DFT results

## Pt in place of one Mo atom 2.4 Å below the Si-terminated hexagonal MoSi2(10-11) surface
rev-vdW-DF2 results
vertical position of Pt above the clean surface's outermost atoms: -2.47 angstrom
Pt off-centering distance: 0.18 angstrom
shortest d(Pt–Si): 2.53 angstrom
shortest d(Pt–Mo): 3.01 angstrom
net charge on platinum (Bader partitioning): -1.17 e
max. host atom displacement: 0.42 angstrom